Calculated properties

Task: estimate the DFT-r2SCAN result for ScMgTi (P4/nmm, No. 129).
Answer: quadrupole asymmetry parameter for titanium 0.85, magnitude of the Ti quadrupole coupling constant 2.12 MHz and maximum titanium nuclear quadrupole resonance (NQR) frequency 0.419 MHz

Task: estimate the DFT-r2SCAN result for Li2TaNbIr2Al2 (P-4m2).
Answer: quadrupole asymmetry parameter for niobium 0.00, magnitude of the Nb quadrupole coupling constant 1.40 MHz and maximum niobium nuclear quadrupole resonance (NQR) frequency 0.233 MHz